Calculated properties

Task: estimate the ωB97M-V//r2SCAN+rVV10 result for adsorbed SiH2Cl2 on clean InAs(110) (coverage 0.64 per nm², reacted: split into SiH2Cl (on As) and Cl (on In), 1 Si-Cl bond opened) (remark: the same calculation in r2SCAN+rVV10 missed its lab check; other products may be lower).
Answer: reactive adsorption energy from the gas (negative if exothermic) -0.80 eV